| Crystal | Space group | System | Functional | Remark | Result | experiment |
|---|---|---|---|---|---|---|
| Y6Co2In | Immm | - | PBE | - | largest spin moment on one atom 0.000 μB | - |
| ordered YIn0.5Ga0.5O3 | R3 | - | MACE-MPA-0 (machine-learned potential) | - | shear modulus (Hill average) 54.71 GPa; Young's modulus (Hill average) 146.1 GPa; elastic constant C11 252.3 GPa; elastic constant C12 136.8 GPa; elastic constant C13 93.64 GPa; elastic constant C33 201.3 GPa | - |
| TiNb5C3N3 | Cm | -1.6% (010) biaxial strain | PBE | - | lattice constant a 13.43 Å; lattice constant b 3.166 Å; lattice constant c 6.191 Å; density 7.654 g/cm³; mean distance to the nearest neighbour 2.155 Å; shortest distance from Nb to its first shell of neighbours 2.111 Å | - |
| Na8GaNbO8 | C2/m | - | PBE | - | density of states within about 0.4 eV of the Fermi level 0.257 states/eV per atom | - |
| ordered Al0.75In0.25N | Cm | +0.75% axial strain in the [010] direction | PBEsol | - | volume 11.7 Å³ per atom | - |
| Be3CuO4 | Amm2 | - | PBE+U | - | magnetic moment 0.12 μB per atom | - |
| NaLaO2 | R-3m | - | PBE | doubtful | electron effective mass 0.46 electron masses | - |
| HfNiGe2 | Pmn21 | -1.2% axial strain in the [001] direction | SevenNet-0 (machine-learned potential) | - | energy relative to the unstrained cell 0.610 meV/atom; uniaxial stress, positive in tension -1.021 GPa | - |
| ScIn2P2As | P-6m2 | - | rSCAN | - | density of states within about 0.2 eV of the Fermi level 0.095 states/eV per atom | - |
| GaP | R-3m | - | GW (G0W0@PBE) | - | calculated band gap 1.30 eV | GaP (phase not stated): band gap = 2.25 eV (300 K, thermal band gap) |
| Al2NP | P-4m2 | - | LDA | - | formation energy -0.88 eV per atom | - |
| MoAsF | R3m | +0.75% uniaxial strain along [1-100] | PBE+D3(BJ) | doubtful | lattice constant c 18.01 Å | - |